DFT results

According to r2SCAN, the (100) surface of LaRhGe3 (I4mm) (4.5 Å film) (remark: doubtful: it includes the strain energy of another functional's geometry) has a surface energy of 1.1 J/m2.

According to PBEsol, W3Mo2 (C2/m) has a volume of 16 Å³/atom.